First-principles data

[r²SCAN] In3Ti2N5 (P1): volumetric mass density = 6.07 g/cm^3, decomposition energy ΔEd (compound minus competing phases) = 66 meV atom⁻¹, E_coh = 4.84 eV/atom, density of states at the Fermi energy = 0.11 per eV per atom
[r²SCAN] ZrCoRh2 (Cmcm): volumetric mass density = 9.94 g/cm^3, decomposition energy ΔEd (compound minus competing phases) = 93 meV atom⁻¹, E_coh = 5.85 eV/atom, density of states at the Fermi energy = 0.56 per eV per atom